DFT results

HSE06 gives CaBiO3 (R-3) a computed band gap with SOC of 0.00 eV.
r2SCAN predicts that TiLaO₂N (Imma) has a formation energy relative to the convex hull of 51 meV atom⁻¹, a cohesive energy E_c of 6.76 eV per atom and a crystallographic density D_x of 6.32 g/cm3.
r2SCAN predicts that AlCrVC (P6̄m2) has an elastic constant C11 of 348 GPa, an elastic constant C12 of 63.9 GPa, an elastic constant C13 of 90.2 GPa, an elastic constant C33 of 340 GPa and an elastic constant C44 of 142 GPa.
r2SCAN predicts that Cr₂LaC₂ (I4/mmm) has a magnetization M of 0.00 Bohr magnetons per atom.
r2SCAN+rVV10 gives Ag₂CaSiTe₄ (I222) an ε_2^inter(0.5 eV) of 0.68, an ε_2^inter(0.75 eV) of 0.46, an ε_2^inter(1 eV) of 0.49, an ε_2^inter(1.25 eV) of 0.66, an ε_2^inter(1.5 eV) of 1.0 and an ε_2^inter(2 eV) of 3.8.
r2SCAN gives YScPtAu (F-43m) a mean net atomic charge of Y from Bader analysis of 1.76 e, a mean net atomic charge of Sc from Bader analysis of 1.65 e, a mean net atomic charge of Pt from Bader analysis of -1.89 e and a mean net atomic charge of Au from Bader analysis of -1.52 e.
r2SCAN+rVV10 predicts that Rb₂SHBr (P2₁/m) has an effective mass m_n* for electrons 17° away from the a axis of 0.39 m0, a b-axis electron effective mass of 0.40 m0 and an electron effective mass at 17° from c* of 0.41 m0.
HSE06 gives BiTl₃O₃ (P2₁/m) a computed minimum direct band gap of 1.69 eV, a computed band gap with SOC of 1.51 eV and a computed direct band gap with SOC of 1.59 eV.
HSE06 predicts that CaLaMo2O6 (Pm) has a largest absolute integrated magnetization in any Mo atomic sphere of 1.58 μ_B.
r2SCAN+rVV10 predicts that InMnSr₂Se₅ (Cmc2₁) has an EFG V_zz (Mn) of 1.74 ×10²¹ V/m², an asymmetry parameter of the electric field gradient at Mn of 0.34, a Mn quadrupolar coupling magnitude of 13.9 MHz, a highest nuclear quadrupole resonance frequency of manganese of 4.07 MHz, an EFG V_zz (In) of 9.85 ×10²¹ V/m² and an asymmetry parameter of the electric field gradient at In of 0.89.
r2SCAN predicts that Ni₁₂Ti₃Si (P4/mmm) has a Re(ε) at 633 nm of -6.2 and an imaginary part of the dielectric function at 633 nm of 40.
r2SCAN gives Fe₄TmB (P6/mmm) an enthalpy of formation of -0.20 eV per atom.
r2SCAN predicts that NiPtCu6 (P4/mmm) has a bare plasma frequency ω_pl of 6.10 eV, a √⟨v_F²⟩ of 6.21 ×10⁵ m/s, a ρ_0λ product of 8.85 ×10⁻¹⁶ Ω m², a min. plasma freq. of 6.08 eV, a maximum plasma frequency of 6.13 eV and a best-axis ρλ of 8.53 ×10⁻¹⁶ Ω m².
r2SCAN gives UB₂C (R3̄m) a shear modulus of 143 GPa, an elastic modulus of 340 GPa, a Poisson's ratio (μ) of 0.18, a crystallographic density D_x of 9.98 g/cm3, a K of 176 GPa and a universal anisotropic index of 0.41.
r2SCAN predicts that Fe₂Dy₂Si₂C (C2/m) has a highest spin magnetic moment μ_spin in any atom-centred sphere with 4f moments left out of 1.44 μ_B.
r2SCAN+U+rVV10 gives MnNaCs₃Cl₆ (R3̄c) a Curie–Weiss θ of -0.83 K.
r2SCAN gives Mn3CoAs2 (P-4m2) an elastic constant C11 of 157 GPa, an elastic constant C12 of 45.7 GPa, an elastic constant C13 of 61.3 GPa, an elastic constant C33 of 199 GPa, an elastic constant C44 of 42.5 GPa and an elastic constant C66 of 42.7 GPa.
r2SCAN predicts that Al₃Zn (R3̄m) has an enthalpy of formation of 0.02 eV per atom.
r2SCAN predicts that Ga₂Ni₂Y₃ (Pbcm) has an yttrium 4d density of states at the Fermi energy per eV per yttrium atom of 0.90, a nickel 3d density of states at the Fermi energy per eV per nickel atom of 0.51, a gallium 4s density of states at the Fermi energy per eV per gallium atom of 0.024 and a gallium 4p density of states at the Fermi energy per eV per gallium atom of 0.51.
r2SCAN gives AlRhFeZr (F4̄3m) a mean net atomic charge of Zr from Bader analysis of 1.55 e, a mean net atomic charge of Fe from Bader analysis of -0.85 e, a mean net atomic charge of Rh from Bader analysis of -2.10 e and a mean net atomic charge of Al from Bader analysis of 1.40 e.
r2SCAN+rVV10 gives Bi₃Mg₂Ca₂ (C2/m) a mean atoms-in-molecules (AIM) basin volume for Ca of 15.9 Å3, a mean atoms-in-molecules (AIM) basin volume for Mg of 8.2 Å3 and a mean atoms-in-molecules (AIM) basin volume for Bi of 54.3 Å3.
r2SCAN+rVV10 gives AsN₂H₆ (P1̄) an electron effective mass along a of 0.080 m0, a m_e* at 13° from b of 12 m0 and an electron effective mass at 13° from c* of 24 m0.
r2SCAN predicts that ZnIrNiCa₂ (Imm2) has a calcium 3d density of states at the Fermi energy per eV per calcium atom of 0.19, a nickel 3d density of states at the Fermi energy per eV per nickel atom of 0.44, an iridium 5d density of states at the Fermi energy per eV per iridium atom of 0.40 and a zinc 3d density of states at the Fermi energy per eV per zinc atom of 0.012.
r2SCAN predicts that MgZr4Zn (P4/mmm) has an enthalpy of formation of -0.09 eV per atom.
r2SCAN+rVV10 gives PdCoTe₄ (C2/m) (remark: metallic, and in good metals electrons carry most of the heat) a B/G of 2.04, a longitudinal sound velocity v_L of 3.42 km s⁻¹, a transverse sound velocity of 1.86 km s⁻¹, a v_m of 2.08 km s⁻¹, a Debye characteristic temperature of 216 K and a lower limit of lattice thermal conductivity of 0.48 W/m-K.
r2SCAN predicts that Cs₄Y₂O₆ (C2/m) has a Cs 5p electron count per atom (filled states) of 5.9, a Cs 5p-band center vs. VBM (occupied states) of -8.10 eV, an Y 4d electron count per atom (filled states) of 1.3, an Y 4d-band center vs. VBM (occupied states) of -1.59 eV, an O 2p electron count per atom (filled states) of 4.9 and an O 2p-band center vs. VBM (occupied states) of -1.41 eV.
r2SCAN predicts that GaRhZr₂ (P2₁/m) has a closest Rh–Ga contact distance of 2.70 Å and a closest Zr–Rh contact distance of 2.73 Å.
r2SCAN predicts that ZnPt₃Sr₄ (Pmm2) has a bulk modulus B of 46 GPa.
r2SCAN predicts that PtNi₃Mo (P1̄) has a net spin magnetic moment including spin–orbit interaction of 0.90 μB per formula unit.
r2SCAN gives Ag₃ScCa₂ (P4/mmm) a spectral reflectance R(λ) at 450 nm of 45 %, a spectral reflectance R(λ) at 550 nm of 56 %, a spectral reflectance R(λ) at 633 nm of 65 % and a spectral reflectance R(λ) at 650 nm of 65 %.
r2SCAN gives Pt₃Ni₃Cr₂ (Pmmm) (remark: metallic, and in good metals electrons carry most of the heat) a B/G of 2.06, a longitudinal sound velocity v_L of 4.90 km s⁻¹, a transverse sound velocity of 2.66 km s⁻¹, a v_m of 2.96 km s⁻¹, a Debye characteristic temperature of 374 K and a lower limit of lattice thermal conductivity of 1.0 W/m-K.
r2SCAN predicts that OsCa₃Na₃O₈ (R3̄m) has a formation energy relative to the convex hull of 49 meV atom⁻¹, a cohesive energy E_c of 4.87 eV per atom, a crystallographic density D_x of 4.01 g/cm3 and an E_form (SOC) of -2.185 eV per atom.